Simulation summary

rutile SnO2 [P42/mnm], Ga on Sn's site next to interstitial H, charge +1, spin 1/2, about C1 symmetry, nucleus: Sn with 6 O at 2.02 to 2.18 Å, 2.18 Å from the atom with the most spin by r2SCAN on HSE06 geometries (remark: the isotropic part lacks core polarization) → a_iso(¹¹⁹Sn) 126 MHz, anisotropic ¹¹⁹Sn hyperfine coupling constant b (A∥ = a + 2b) 5.58 MHz